DFT results

GGA-PBEsol run on rutile vanadium(IV) oxide (No. 136), antimony replacing vanadium, 1-in-8 replacement (remark: doubtful) finished: energy of substitution = 3.41 eV